Calculated properties

Compound; Space group; Method; Result
Ti3Fe8Ge; R3m, #160; r2SCAN; "resistivity times mean free path along worst axis 19.0 ×10⁻¹⁶ Ω m²; spin polarisation of current 7 %"
LaMgAgGe2; I-4m2, #119; r2SCAN; formation energy -0.57 eV per atom
Sc2GeP; Cmcm, #63; r2SCAN; "electrons per atom (filled shells, P 3p) 4.1; band centre from the Fermi level (filled shells, P 3p) -2.90 eV"
PbS3O10; Pbcn; r2SCAN; "energy above hull 0.0 meV/atom; cohesive energy 4.22 eV/atom; density 4.00 g/cm³; formation energy with spin-orbit coupling -1.327 eV/atom"
Ba8Hf3Sb4O24; I4/mmm; r2SCAN; "bulk over shear modulus 1.58; longitudinal sound speed 5.94 km/s; transverse sound speed 3.48 km/s; mean sound speed 3.86 km/s; Debye temperature 471 K; minimum lattice thermal conductivity 1.2 W/(m K)"
NaUCl6; C2/m, #12; r2SCAN+rVV10; calculated band gap 1.63 eV
KP; P2_12_12_1, #19; r2SCAN+rVV10; "electron mass (along a) 0.32 m_e; electron mass (along c) 0.79 m_e; electron mass (along b) 3.1 m_e"
Sc2Ni3Ge; R-3m, #166; r2SCAN; "plasma frequency 4.39 eV; rms Fermi velocity 4.53 ×10⁵ m/s; resistivity times mean free path 12.1 ×10⁻¹⁶ Ω m²; lowest plasma frequency 3.60 eV; highest plasma frequency 5.65 eV; resistivity times mean free path along best axis 8.04 ×10⁻¹⁶ Ω m²"